DFT results

| Compound | Symmetry | System | Functional | Remark | Result |
|---|---|---|---|---|---|
| SrTiO₃ with an amorphous structure | - | reaction Sr-O + H2O → Sr-OH + H-O of one molecule with one Sr-O bond, at one 2.59 Å bond picked as typical, with the attacked Sr bonded to 7 O, and the leaving O to 1 Ti and 3 Sr at angles of 106°, 110° and 118° to the bond, at the transition state | r2SCAN+rVV10 | a learned potential made the glass; other bonds change too; the attacked bond doesn't fully break | Bader charge of the attacked Sr 1.62 e; Bader charge of the leaving O -1.33 e; Bader charge of the molecule's O -1.36 e; Bader charge of the transferred H 0.61 e |
| cubic cobalt disilicide (CoSi₂) | Fm3̄m, cubic | random distribution of interstitial oxygen, concentration of 5.8 per 100 host sites | PBEsol | not fully relaxed | density 4.99 g/cm³; volume change from the perfect crystal with as many sites (uncertain by 0.5 points or more) 4.6 % |
| gas-phase dissociative ionization e⁻ + Me2CO → CH3C(O)CH2⁺ (rearranged) + H + 2 e⁻ | - | parent molecule: acetone | ωB97M-V//ωB97X-D3(BJ) | - | thermochemical threshold energy at 0 K 10.81 eV |
| pseudomorphic W on Ti(0001) | - | - | r2SCAN+rVV10 | - | lower principal misfit strain (positive if stretched) (against its own bcc (110)) -7.4 %; higher principal misfit strain (positive if stretched) (against its own bcc (110)) 13.4 %; biaxial misfit strain (positive if stretched) (against fcc (111) at the same volume per atom) 4.0 % |
| reaction Mo(N(CH3)2)4* → Mo(CH3NCH2)(N(CH3)2)3* + H* on Si-terminated hexagonal MoSi2(10-11) | - | - | rev-vdW-DF2 | this method puts whole depositions too far uphill | reaction energy (each species adsorbed separately) -0.44 eV |
| e + TeF₄ → F + TeF₃+ + 2e (dissociative ionization, gas phase) | - | - | PBE0-D3(BJ)//ωB97X-D3(BJ) | not checked against measurements | thermochemical threshold energy at 0 K 12.75 eV |
| OH-terminated amorphous HfO₂ (6.7 OH nm⁻²) | - | (cyclopentadienyl)tris(dimethylamido)hafnium adsorbed on a full inhibitor layer of ethanethiol (bound by EtSH + OH* → C2H5S* + H2O; 3.3 per nm²), less one molecule per cell,, slab cell with a surface area of 1.19 nm² | r2SCAN+rVV10 | one patch of a glass that a learned potential made | shortest distance from the molecule's H to the surface's Hf 3.02 Å; height of the precursor's Hf above the undisturbed layer's top heavy atom -0.1 Å; net Bader charge of the adsorbed molecule -0.01 e |
| the reaction BHCl* → BCl* + H* on Rh(211) | - | - | rev-vdW-DF2 | - | B-H distance in the transition state (breaking bond) 1.74 Å; magnitude of the transition state's imaginary frequency (rigid slab) 322 cm-1; net Bader charge on the adsorbate in the transition state 0.04 e |
| the gas-phase reaction Ni(Me-amd)2 → Ni(Me-amd)(CH3) + CH3NCNCH3 | - | Me-amd: N,N'-dimethylacetamidinate | r2SCAN+rVV10//PBE0-D3(BJ) | not checked against measurements; a ground state's spin is unsure | reaction enthalpy at 298 K 244.1 kJ/mol |
| amorphous In-Ga-Zn oxide (In:Ga:Zn = 2:1:3) | - | In atom (bonded to 5 O; 3.56 Å from the defect) at an O vacancy holding two H (charge +2; as one H on metal and a hydroxyl; the missing O was bonded to 1 In and 3 Zn; nearest metals Zn at 1.7 Å, Zn at 2.2 Å, Zn at 2.2 Å, In at 2.5 Å and Zn at 3.0 Å) | HSE06 on r2SCAN geometries | such values missed their lab check, which had only other elements; a learned potential made the glass | quadrupole coupling C_Q of ¹¹⁵In 191 MHz |
| polar orthorhombic (Pca21) Hf0.5Zr0.5O2 with Gd on 6.25% of the cation sites and Ta on 6.25% of the cation sites | - | stress-free, one quasi-random Hf14Zr14Gd2Ta2O64 cell, uniform polarization reversal with oxygen crossing the cation planes, through Pbcm | LDA | the same calculation in r2SCAN+rVV10 missed its lab check; real films switch at far lower fields | intrinsic coercive field from the path's steepest slope (forward) 17.0 MV/cm; intrinsic coercive field from the path's steepest slope (backward) 17.0 MV/cm |
| cubic gallium arsenide | - | interstitial H, charge +1, C3v symmetry, local vibrational mode: the 2nd highest of 2, a bend or wag of H across its bonds to As and Ga, 2-fold degenerate | r2SCAN | less sure, as it changed much in a smaller cell | harmonic wavenumber 366 cm-1 |
| bcc Mo asymmetric Σ27 35.4° (1 4̄ 1)/(1̄1 4̄ 5) grain boundary with interstitial O | - | MLIP stability rank 3/87 (rank 1 most stable), solute coverage 0.79 atoms/nm² | r2SCAN | not checked against measurements | segregation energy from its most stable site in bulk Mo (negative if bound) -2.49 eV |
| clean (101̄0) surface of AlN | - | Cl atom (in BCl2; bonded to B, and to Al of the surface) of reacted BCl3 (split into BCl2 (on Al and N) and Cl (on Al)), coverage = 1.08/nm2 | r2SCAN+rVV10 | other products may be lower | bond length Cl-B 1.82 Å; bond length Cl-Al (to the surface) 2.52 Å; height above the adsorbate-free surface's top heavy atom 2.4 Å |
| tetragonal rutile tin dioxide | - | F atom occupying an O lattice site, ground-state structure at each charge state q | r2SCAN | not checked against measurements | lowest principal value of the elastic dipole (positive if it expands the crystal) (charge +1, Fermi level at the valence band top) -4.9 eV; middle principal value of the elastic dipole (positive if it expands the crystal) (charge +1, Fermi level at the valence band top) 2.3 eV; highest principal value of the elastic dipole (positive if it expands the crystal) (charge +1, Fermi level at the valence band top) 5.9 eV |
| aqueous complexation of [Ga(H₂O)₆]³⁺ with the dianion C₇H₃NO₄²⁻ yielding [Ga(C₇H₃NO₄)(H₂O)₃]⁺ plus 3 H₂O | - | ligand, in any protonation state: dipicolinate | ωB97M-V/SMD//B3LYP-D4 with no outer waters | this method missed its lab check; the method's mean absolute error on like measurements is 8.1 log units | log10 of the binding constant at 25 °C 29.9; standard Gibbs energy of reaction at 25 °C -170.5 kJ/mol |
| low-density a-InGaZnO₄ model with ρ = 4.75 g·cm⁻³ | - | Ga atom (neighbours O at 1.83, 1.86 and 1.89 Å; H at 1.54 Å; nearest metal Ga at 3.06 Å; 1.54 Å from the defect) at interstitial H (charge -1; as H on metal; nearest metals Ga at 1.5 Å and In at 3.3 Å) | LAK ΔSCF on r2SCAN geometries | not checked against measurements; a learned potential made the glass; usually not the lowest form at this charge; without the cell's charged background, about 0.2 eV higher per unit of positive charge | core-level Ga 2p binding-energy shift (relative to its element's mean in the defect-free film) -0.19 eV |
| Co(0001) with adsorbed (CH₃)₃CNH₂ | - | - | detailed balance with unit sticking on r2SCAN+rVV10//rev-vdW-DF2 | the same calculation in rev-vdW-DF2 missed its lab check on binding energies | log10 of the desorption rate constant in s⁻¹ (200 °C) 4.3; log10 of the desorption rate constant in s⁻¹ (300 °C) 6.5; log10 of the desorption rate constant in s⁻¹ (400 °C) 8.0 |
| alpha-AlF₃ (011̄2), 5-fold coordinated site | - | reaction Al* + F* + SiH4(g) → AlH* + SiH3F(g) at a top Al atom (originally bonded to 5 F), A = 1.92 nm² per surface cell | RPBE//r2SCAN+rVV10 | not checked against measurements; a state may be metastable | reaction energy of the ligand's uptake 0.87 eV |
| Cl_O in amorphous Ga-Zn oxide (Ga:Zn = 1:5) | - | O site, original bond lengths 1.84 Å (Ga) and 1.96, 2.06, 2.15 Å (Zn), Fermi energy at the CBM, relative to ½Cl₂ and ½O₂ | r2SCAN | a learned potential made the glass; not checked against measurements; one site in one model | formation energy (charge +1) 1.57 eV |
| the aqueous cleavage of the B-N bond of B(OH)2-NHSiH3 (a cluster model of SiBN) by water | - | 3 further explicit waters, in pure water, associative path | ωB97M-V/C-PCM//B3LYP-D4 | this method missed its lab check | Gibbs energy barrier at 25 °C (largest rise from the reactants or any minimum reached first) 90.6 kJ/mol; log10 of the Eyring rate per bond in s⁻¹ (25 °C, in pure water) -3.1 |
| added Li atom in a-LaAlO₃ | - | +1 charge state, average over supercells | r2SCAN+rVV10 on r2SCAN geometries | not checked against measurements; a learned potential made the glass | barrier to migrate 10 Å from its lowest site 1.66 eV |
| the gas-phase dissociative electron attachment e⁻ + Cr(acac)3 → Cr(acac)2⁻ + acac | - | acac: acetylacetonato | B2GP-PLYP-D3(BJ)//ωB97X-D3(BJ) | not checked against measurements | thermochemical threshold energy at 0 K 3.38 eV |
| alpha-quartz silica | P3₂21, trigonal | C–P complex (C(O)–P(Si)), charge 0, spin 1/2, about C1 symmetry, nucleus: P with 3 O at 1.57 to 1.58 Å and 1 C at 1.64 Å, part of the defect, 1.64 Å from the atom with the most spin | PBEsol on HSE06 geometries | - | net spin on the atom (in its Voronoi cell) 0.060 electrons |